Calculated properties

crystal; symmetry; theory; remark; formation energy [eV/atom]
Al4Pt2Rh; R-3m, #166; DFT-r2SCAN; -; -1.12
BaCdS2; R-3m, #166; DFT-PBEsol; -; -1.16
BaHfTe3; R-3c, #167; SCAN+rVV10; -; -1.23
MgSe4W; C2/c, #15; DFT-r2SCAN; doubtful: it includes the strain energy of another functional's geometry; -0.57
CuMgSr2; P4mm, #99; rVV10; -; 0.00
AuCuPt2; I4/mmm, #139; r2SCAN+SOC; -; -0.02
AgHf2Pd; Fm-3m, #225; DFT-r2SCAN; -; -0.21
B2Ir; Pmmn, #59; MS2; doubtful: it includes the strain energy of another functional's geometry; 0.03
BeCd4SeTe4; Imm2; LAK; doubtful: it includes the strain energy of another functional's geometry; -0.54
LiGaTe2; P3m1; rVV10; -; -0.30
C2SiTiW2; Cm, #8; DFT (LDA); doubtful: it includes the strain energy of another functional's geometry; -0.05
As2CuO2Y2Zn; P-4m2, #115; DFT-HSE06; -; -1.91
Ge4NbTi; F222, #22; DFT-HSE06; -; -0.42
CuIn2SnBi; P3m1; DFT-HSE06; -; 0.09
Al8P7As; F-43m; DFT (LDA); doubtful: it includes the strain energy of another functional's geometry; -0.61
CaO7Sn2Zr; C2, #5; DFT-PBEsol; -; -2.36